| crystal | space group | system | theory | remark | result |
|---|---|---|---|---|---|
| AlSb2BiTe5 | P3m1, trigonal | neutral missing Te atom (V_Te) (site 3 of 5), 36-atom supercell, referenced to the pure elements | rev-vdW-DF2 | - | formation energy 1.4 eV |
| PtNiGe2 | Pmc21 | (010) surface, 18.2 Å film | LDA | - | electron work function 5.0 eV |
| BiSnSbTe4 | R3m, rhombohedral | freestanding sheet, 1-layer | LDA | - | electron affinity χ 4.5 eV |
| GaAl2P3 | P3m1 | - | PBEsol | - | a-axis lattice constant 3.862 angstrom; lattice parameter c 9.456 angstrom; theoretical density 2.945 g/cm³; average nearest-neighbor distance ⟨dNN⟩ 2.363 angstrom; shortest interatomic distance 2.360 angstrom |
| NiVSi | F-43m, cubic | - | PBE | - | net spin moment 0.3 μB per atom |
| PdNb2S6 | C2/m | - | rev-vdW-DF2 | - | average interlayer spacing 5.840 angstrom |
| Hf2S | P63/mmc, hexagonal | - | PBEsol | - | V/N 19 Å^3/atom |
| BaMg2Tl | Fm-3m | Hg substituting for Tl, 1 in 8 | PBEsol | - | electronic DOS in a window of about ±0.4 eV centered on the Fermi energy 0.408 states/eV per atom |
| SnCuInAg(100) surface | Pmn21, orthorhombic | film 6.2 angstroms in thickness | PBEsol | - | average nearest-neighbor distance ⟨dNN⟩ 2.614 angstrom; film thickness t from the outermost nuclear positions 4.675 angstrom; shortest interatomic distance 2.541 angstrom |
| AlBNSb(11-20) surface | R3m, rhombohedral | film 10.2 angstroms in thickness | LDA | - | electronic DOS in a window of about ±0.2 eV centered on the Fermi energy 0.122 states/eV per atom |
| rock-salt InN | - | neutral interstitial H atom (H_i), supercell of 32 atoms | PBE | - | electronic DOS in a window of about ±0.4 eV centered on the Fermi energy 0.053 states/eV per atom |
| SnSi5C6 | P3m1, trigonal | neutral missing C atom (V_C) (site 2 of 6), 48-atom supercell, referenced to the pure elements | PBEsol | - | formation energy 3.9 eV |
| CoNi3Si8 | P4/mmm | neutral Co vacancy, 48-atom cell, from the pure elements | r2SCAN | - | formation energy 3.5 eV |
| NiO | Fm-3m | - | LDA | doubtful | electronic DOS in a window of about ±0.2 eV centered on the Fermi energy 0.885 states/eV per atom; average electron speed at the Fermi level 4.279 10⁵ m/s |
| TiHfGe2Si2(110) surface | F222, orthorhombic | film 4.4 angstroms in thickness | PBE | - | specific surface energy 1.2 J m-2 |
| Ta2HfC3 | P-3m1, trigonal | - | PBEsol | - | electronic DOS in a window of about ±0.4 eV centered on the Fermi energy 0.265 states/eV per atom |
| BaCO3 | Pnma | (001) surface, 17.7 Å film | LDA | - | calculated minimum vertical band gap 3.673 eV |
| AlGaZnO4 | Imma, orthorhombic | Li incorporated on the Zn sublattice (Li_Zn), 1/4 substitution | LDA | doubtful: it includes the strain energy of another functional's geometry | energy of substitution 1.2 eV |
| NbZrN2 | P-6m2, hexagonal | neutral missing N atom (V_N), supercell of 36 atoms | PBE | - | mean radial displacement of the defect's first coordination shell (positive outward) 0.013 angstrom; maximum displacement of a host atom from its unrelaxed position 0.075 angstrom |
| cubic BAs | F-43m | (110) surface, 13.5 Å film | PBEsol | - | specific surface energy 1.7 J m-2 |
| zinc-blende MgSe(110) surface | F-43m, cubic | film 4.2 angstroms in thickness | HSE06@PBE | - | IP 7.1 eV |
| NaNCO | R3m | (11-20) surface, 5.2 Å film | HSE06@PBE | - | IP 6.9 eV |
| TaV2AsS6 | Cm, monoclinic | - | PBE+D3(BJ) | - | V/N 19 Å^3/atom |
| Zn2MgSeTe2(010) surface | Imm2, orthorhombic | film 4.3 angstroms in thickness | PBEsol | - | average nearest-neighbor distance ⟨dNN⟩ 2.510 angstrom; film thickness t from the outermost nuclear positions 3.632 angstrom; shortest interatomic distance 2.444 angstrom |